Calculated properties

cubic Au7 Ga1 (space group Fm-3m) / r2SCAN / average partial charge on gold by Bader partitioning -0.10 e / average partial charge on gallium by Bader partitioning 0.69 e
orthorhombic Ba6 Bi1 Si2 (space group Immm) / r2SCAN / 5d-projected local density of states at the Fermi level per eV per barium atom 0.27 / 3p-projected local density of states at the Fermi level per eV per silicon atom 0.071 / 6s-projected local density of states at the Fermi level per eV per bismuth atom 0.003 / 6p-projected local density of states at the Fermi level per eV per bismuth atom 0.027
rhombohedral Cl1 F6 P1 Sr1 (space group R3m) / r2SCAN / electron effective mass m_n* (density of states) 0.55 m0 / effective density of states for electrons at T = 300 K 1e+19 cm⁻³ / energy separation to the next conduction band 1.37 eV / m_h 34 m0 / m*_DOS,h 27 m0 / effective DOS N_v (T = 300 K) 3.6e+21 cm⁻³
tetragonal B2 Co1 Fe1 Hf1 (space group I-4m2) / r2SCAN / principal EFG component V_zz at the Hf site -8.27 ×10²¹ V/m² / asymmetry parameter of the electric field gradient at Hf 0.00 / abs(C_Q) for Hf 674 MHz / Hf NQR frequency ν_NQR (highest line) 144 MHz / principal EFG component V_zz at the Fe site -1.71 ×10²¹ V/m² / asymmetry parameter of the electric field gradient at Fe 0.00
orthorhombic Ag8 Al4 Ga1 (space group Amm2) / r2SCAN / principal EFG component V_zz at the Ga site -2.75 ×10²¹ V/m² / asymmetry parameter of the electric field gradient at Ga 0.78 / abs(C_Q) for Ga 11.4 MHz / Ga NQR frequency ν_NQR (highest line) 6.23 MHz
monoclinic Au1 Y2 Zn1 (space group Pm) / r2SCAN / E_form -0.66 eV atom⁻¹
orthorhombic Ga1 Mn1 Sc1 (space group Imma) / r2SCAN / density of states at the Fermi level 0.66 per eV per atom
orthorhombic C1 Hf3 Rh1 (space group Cmcm) / r2SCAN / real part of the relative permittivity at 633 nm -1.2 / Im(ε) at 633 nm 19
orthorhombic Au1 Cs1 Pu1 S3 (space group Cmcm) / r2SCAN+rVV10 / calculated minimum direct band gap 0.57 eV
tetragonal Al1 Mn1 Na2 S4 (space group I-4) / HSE06 / calculated band gap 1.74 eV
monoclinic Al1 Au2 Ca2 (space group C2/c) / r2SCAN / interband imaginary permittivity ε″ at 3 eV 3.7 / interband imaginary permittivity ε″ at 5 eV 4.9
tetragonal Al2 Co1 Ir2 Ni1 V2 (space group P-4m2) / r2SCAN / plasma frequency ω_p 2.85 eV / rms electron group velocity at E_F 2.73 ×10⁵ m/s / figure of merit ρ_0λ 19.2 ×10⁻¹⁶ Ω m² / minimum plasma frequency 2.57 eV / largest principal plasma frequency 3.35 eV / ρλ product along the best axis 14.5 ×10⁻¹⁶ Ω m²
stannite Cu2CdSiTe4 (space group I-42m) / HSE06 / calculated band gap 1.29 eV
cubic Al1 Cr1 Ni1 Ru1 (space group F-43m) / r2SCAN / Cr local moment 2.38 Bohr magnetons / Ni local moment 0.70 Bohr magnetons / Ru local moment -0.06 Bohr magnetons / Al local moment -0.04 Bohr magnetons
rhombohedral F1 Ti1 (space group R-3m) / r2SCAN+U+rVV10 / wavelength at the reflectance minimum 520 nm / reflectivity at the dip 36 %
tetragonal As1 Nb1 Si1 (space group P4/nmm) / r2SCAN / bulk modulus K 160 GPa